## Ag<sub>3</sub>AuGa<sub>3</sub> (Amm2, No. 38)
r2SCAN results
calculated band gap: 0.00 eV

## BaZnGa (P6<sub>3</sub>/mmc, No. 194)
r2SCAN results
calculated band gap: 0.00 eV

## LaIrCoO<sub>6</sub>(11-20) (P312, No. 149), 10.1 Å slab
r2SCAN+rVV10 results
remark: doubtful: the run may have ended in a false, metastable or unconverged electronic or spin state
calculated band gap: 0.00 eV

## Na3BrI2 (Immm)
r2SCAN results
calculated band gap: 4.33 eV

## Ga2SiS (I-42d), (110) surface, 11.7 Å film
HSE06 results
calculated band gap: 1.61 eV

## TiNb<sub>3</sub>C<sub>2</sub>As<sub>2</sub>(11-20) (P3m1, No. 156), 6.5 Å slab
HSE06 results
calculated band gap: 0.00 eV

## Ni<sub>2</sub>AuAgSn<sub>4</sub> (C2/m, No. 12)
r2SCAN results
calculated band gap: 0.00 eV

## GaAl4N5 (I4/m), (110) surface, 18.3 Å film
r2SCAN+D4 results
calculated band gap: 2.96 eV